Simulation summary

Compound & Space group & System & Functional & Remark & Result \\
\hline
InGaB2As4 & Cm & - & DFT-HSE06 & - & photon energy at which the absorption coefficient reaches 10 μm⁻¹ 2.655 eV; reflectance (589 nm) 32.72 %; n(589 nm) 3.661; imaginary part of the refractive index at 589 nm 0.200; n(193 nm) 1.974; imaginary part of the refractive index at 193 nm 3.083 \\
B6NP5 & Pmm2 & +1.5% biaxial strain in the (001) plane & TASK & - & photon energy at which the absorption coefficient reaches 10 μm⁻¹ 3.838 eV; reflectance (589 nm) 25.35 %; n(589 nm) 3.028; imaginary part of the refractive index at 589 nm 0.034; n(193 nm) 4.391; imaginary part of the refractive index at 193 nm 2.019 \\
PbMgSe2 & Pmmn & - & rev-vdW-DF2 & doubtful & photon energy at which the absorption coefficient reaches 10 μm⁻¹ 1.541 eV; imaginary part of the refractive index at 589 nm 1.497 \\
SbGaCl6 & C2, #5 & - & GW (G0W0@HSE06) & - & photon energy at which the absorption coefficient reaches 10 μm⁻¹ 5.368 eV; reflectance (589 nm) 10.41 %; n(589 nm) 1.953; imaginary part of the refractive index at 589 nm 0.000; n(193 nm) 2.437; imaginary part of the refractive index at 193 nm 1.475 \\
VTlF8 & Amm2, #38 & on the lattice of TlNbF8 & DFT-PBEsol & - & photon energy at which the absorption coefficient reaches 10 μm⁻¹ 3.089 eV; reflectance (589 nm) 13.37 %; n(589 nm) 2.153; imaginary part of the refractive index at 589 nm 0.019; n(193 nm) 1.382; imaginary part of the refractive index at 193 nm 0.733 \\
Ti2Cl3Br3 & Amm2, #38 & +3% biaxial strain in the (010) plane & BEEF-vdW & - & photon energy at which the absorption coefficient reaches 10 μm⁻¹ 1.118 eV; reflectance (589 nm) 13.16 %; n(589 nm) 2.105; imaginary part of the refractive index at 589 nm 0.236; n(193 nm) 1.497; imaginary part of the refractive index at 193 nm 0.924 \\
TaLaSn2O6 & R-3, #148 & - & DD-r2SCANH & - & photon energy at which the absorption coefficient reaches 10 μm⁻¹ 4.484 eV; reflectance (589 nm) 15.57 %; n(589 nm) 2.304; imaginary part of the refractive index at 589 nm 0.000; n(193 nm) 2.637; imaginary part of the refractive index at 193 nm 1.336 \\
ScB3N4 & P-43m & P-43m order & SCAN & - & photon energy at which the absorption coefficient reaches 10 μm⁻¹ 4.054 eV; reflectance (589 nm) 18.79 %; n(589 nm) 2.530; imaginary part of the refractive index at 589 nm 0.000; n(193 nm) 2.369; imaginary part of the refractive index at 193 nm 1.172 \\
MgZnBiSbN4 & Pc & +2% biaxial strain in the (001) plane, other dimensions held & DSH & - & photon energy at which the absorption coefficient reaches 10 μm⁻¹ 2.433 eV; reflectance (589 nm) 27.53 %; n(589 nm) 3.208; imaginary part of the refractive index at 589 nm 0.000; n(193 nm) 2.119; imaginary part of the refractive index at 193 nm 1.523 \\
K2NiF4-type Ca2GeO4 & - & - & DFT-PBEsol & - & photon energy at which the absorption coefficient reaches 10 μm⁻¹ 4.716 eV; reflectance (589 nm) 12.27 %; n(589 nm) 2.078; imaginary part of the refractive index at 589 nm 0.000; n(193 nm) 2.466; imaginary part of the refractive index at 193 nm 0.982 \\
H4NiO2F2 & C2/m, #12 & - & LAK & - & photon energy at which the absorption coefficient reaches 10 μm⁻¹ 6.812 eV; reflectance (589 nm) 4.602 %; n(589 nm) 1.546; imaginary part of the refractive index at 589 nm 0.000; n(193 nm) 1.765; imaginary part of the refractive index at 193 nm 0.051 \\
AuCa2O2I & R-3m, #166 & +1.5% biaxial strain in the (10-10) plane, other dimensions held & DFT-r2SCAN & - & photon energy at which the absorption coefficient reaches 10 μm⁻¹ 3.570 eV; reflectance (589 nm) 14.54 %; n(589 nm) 2.232; imaginary part of the refractive index at 589 nm 0.000; n(193 nm) 2.219; imaginary part of the refractive index at 193 nm 1.293 \\